Computed values

NbSe2Cl2 (C2/m) was studied in rVV10, where its lowest zone-center optical phonon frequency (negative if imaginary) equals 70.18 cm-1.
Sr2Si3Al (P-6m2) was studied in HSE06, where its calculated bandgap energy equals 0.00 eV.
In3P2N (I-4m2) was studied in r2SCAN (remark: doubtful: differences from other cells or methods may come from unequal k-meshes, smearings or other settings), where its lowest zone-center optical phonon frequency (negative if imaginary) equals 59.78 cm-1.
Pd10CdIn (C2/m) was studied in HSE06, where its calculated bandgap energy equals 0.00 eV.
Within r2SCAN, MoAl (P4/nmm) is found to have a c13 of 130.2 GPa, a c33 of 274.0 GPa, a c44 of 133.7 GPa, a Hill-averaged Poisson ratio of 0.247, a polycrystalline longitudinal elastic wave velocity v_l of 6.956 km s⁻¹ and a shear sound speed (polycrystalline) of 4.034 km s⁻¹.
Within HISS+SOC, La2Ni3Ge (P-6m2) (+1% biaxial (0001) strain at constant perpendicular cell length) is found to have a D(E) averaged from about 0.2 eV below to about 0.2 eV above E_F of 0.399 states/eV per atom, a strain-induced change in total energy of 3.109 meV per atom and an average of the two in-plane principal stresses (tension taken as positive) of 2.326 GPa.
ThTl2F6 (P-62m) was studied in SevenNet-l3i5 (machine-learned potential), where its atomic volume equals 18.3 Å^3/atom.
Na2SnO3 (sodium stannate) (C2/c) was studied in SevenNet-0 (machine-learned potential), where its E_form equals -1.70 eV/atom. Experimentally, Na2SnO3 (phase not stated) has a formation enthalpy of -276 kcal/mol, or -1.99 eV/atom (298 K).
Within r2SCAN, CoNiGa2 (P4/mmm) is found to have a D(E) averaged from about 0.2 eV below to about 0.2 eV above E_F of 0.272 states/eV per atom, an average v_F of 7.711 10⁵ m/s, a near-E_F spin polarization of 19.66 % and a maximum local spin moment of 1.089 Bohr magnetons.
AgCaCoH6 (F-43m) was studied in GW (G0W0 from HSE06), where its calculated minimum direct band gap equals 4.057 eV.
AsNO (Cc) was studied in PET-OMAD-S+D3(BJ) (machine-learned potential), where its atomic volume equals 14.7 Å^3/atom.
anti-Ruddlesden–Popper Ca4As2O (I4/mmm) (on the lattice of Ca4P2O) was studied in HSEsol, where its calculated minimum direct band gap equals 2.147 eV.